compound  space group  theory  result
La5 O12 Sn2  C2/m  DFT (r2SCAN)  magnetic moment per atom 0.1 μ_B/atom
MoFe2Pt3  P4/mmm  DFT (r2SCAN)  enthalpy of formation -0.3 eV atom⁻¹
Co2 Pt1 Ti3  P4/mmm  DFT (r2SCAN)  partial DOS of Ti 3d states at E_F per eV and Ti atom 1.26; partial DOS of Co 3d states at E_F per eV and Co atom 0.27; partial DOS of Pt 5d states at E_F per eV and Pt atom 0.33
Cl6 Cs1 Mn1 Pu1  P312  r2SCAN+U+rVV10 shifted to the HSE06 gap  refractive index perpendicular to the c axis at 589 nm 1.62; RI at 589 nm (along c) 1.60
Ba2 Ga5 Pt3  Ibam  DFT (r2SCAN)  real permittivity ε′ at 633 nm -6.5; imaginary relative permittivity (2nk) at 633 nm 15
Mn1 Ru2 Zr3  P4/mmm  DFT (r2SCAN)  theoretical electronic band gap 0.0 eV
NbCrB4  P6/mmm  DFT (r2SCAN)  volume per atom 9 A^3/atom
Cs1 Ir1 O12 P4  P2₁  DFT (r2SCAN)  mean Bader atomic volume of cesium 37.1 Å^3; mean Bader atomic volume of iridium 13.5 Å^3; mean Bader atomic volume of phosphorus 2.9 Å^3; mean Bader atomic volume of oxygen 16.1 Å^3
Br1 Cl6 K1  C2/m  r2SCAN+rVV10  splitting of the top two valence bands 0.01 eV
Ir1 La2 Ni1  P2₁/m  DFT (r2SCAN)  ρλ figure of merit along the worst transport axis 24.1 ×10⁻¹⁶ Ω m²
Ba3 Bi1 O9 Sn2  P3̄m1  DFT (r2SCAN)  elastic stiffness constant C11 256 GPa; elastic stiffness constant C12 83.9 GPa; elastic stiffness constant C13 89.0 GPa; elastic stiffness constant C33 251 GPa; elastic stiffness constant C44 91.7 GPa; elastic stiffness constant C14 -7.7 GPa
Pd2 Zn4 Zr3  Cccm  DFT (r2SCAN)  reflectance at a wavelength of 450 nm 57 %; reflectance at a wavelength of 550 nm 62 %; reflectance at a wavelength of 633 nm 65 %; reflectance at a wavelength of 650 nm 64 %
potassium bromoplatinite (K₂PtBr₄)  P4/mmm  r2SCAN+rVV10  bulk/shear modulus ratio 1.74; longitudinal wave velocity 2.49 km/s; transverse elastic wave velocity v_t 1.42 km/s; average sound velocity 1.58 km/s; θ_D 147 K; minimum phonon thermal conductivity 0.29 W/mK
ZrNb2Ru3  P4/mmm  DFT (r2SCAN)  small-sphere absorption in water over the 400–700 nm range 7.4 μm²/μm³; small-sphere absorption in water over the 700–1350 nm range 5.5 μm²/μm³
hohmannite (Fe₂O(SO₄)₂·8H₂O)  -  r2SCAN+U+rVV10 shifted to the HSE06 gap  lowest photon energy with direct absorption coefficient α_dir ≥ 1 μm⁻¹ 4.12 eV; theoretical absorption onset energy minus bandgap 0.05 eV; lowest photon energy with direct absorption coefficient α_dir ≥ 10 μm⁻¹ 4.17 eV; coefficient of direct absorption for 589 nm light 0.00 per μm; photovoltaic efficiency limit of a 0.5 μm film from direct optical transitions 0.0 %
Ca2AgAl3  P63/mmc  DFT (r2SCAN)  elastic stiffness constant C11 127 GPa; elastic stiffness constant C12 35.7 GPa; elastic stiffness constant C13 26.3 GPa; elastic stiffness constant C33 137 GPa; elastic stiffness constant C44 46.5 GPa